* amorphous Si3N4 with 4.3 NH2 and 4.3 NH per nm², reaction [C6H4N3]* + MoO2Cl2 → Cl* + [C6H4N3]MoO2Cl at a full inhibitor layer of benzotriazole (bound by benzotriazole + NH2* → C6H4N3* + NH3; 3.4 per nm²), 1.16 nm² cell: r2SCAN+rVV10 (remark: not checked against measurements; an unconfirmed saddle; its edge-sharing tetrahedra may be unusually reactive; one patch of a glass that a learned potential made; the slab has a lower form) ETS relative to the separated reactants 0.74 eV, ETS − EIS, with the adsorbed state as initial state (IS) 1.55 eV
* amorphous indium gallium zinc oxide with an atomic ratio of In:Ga:Zn = 1:4:1, Ga atom (bonded to 4 O; 3.13 Å from the defect) at an O vacancy (charge 0; the missing O was bonded to 1 In and 2 Ga; nearest metals Ga at 1.3 Å, Ga at 1.7 Å, In at 2.5 Å, Ga at 3.1 Å and Ga at 3.4 Å): LAK on r2SCAN geometries (remark: such values missed their lab check; a learned potential made the glass) ⁷¹Ga quadrupole coupling C_Q (eQV_zz/h) -14.5 MHz